scalar-relativistic ωB97M-V predicts that an isolated system of one neutral potassium atom and one neutral rubidium atom (lowest state found, classical two-body scattering using the repulsive portion of V(R), COM collision energy) (remark: not checked against measurements) has a momentum-transfer cross section at 100 eV of 4.62 Å², a momentum-transfer cross section at 300 eV of 2.59 Å², a momentum-transfer cross section at 1000 eV of 1.22 Å² and a momentum-transfer cross section at 3000 eV of 0.585 Å².

r2SCAN-D4//ωB97X-D3(BJ) predicts that gaseous RuCl(NH2) (name: amidochlororuthenium) (remark: not checked against measurements; not a one-electron transition, so may not be a spectrum's first strong band) has an anion vertical electron detachment energy (VEDE) of 1.83 eV.

CCSD(T)//ωB97X-D3(BJ) predicts that the gas-phase dissociation PtBr2(CO) → PtBr2 + CO (remark: not checked against measurements) has a bond cleavage energy at 0 K of 1.61 eV.

HSE06 gives the Co_{i} defect in monoclinic HfO2 a distance between Co and its nearest neighbor O in the +3 charge state of 1.82 Å, a distance between Co and its nearest neighbor O in the +2 charge state of 1.87 Å, a distance between Co and its nearest neighbor O in the +1 charge state of 2.00 Å, a distance between Co and its nearest neighbor O in the 0 charge state of 1.91 Å and a distance between Co and its nearest neighbor O in the -1 charge state of 1.88 Å.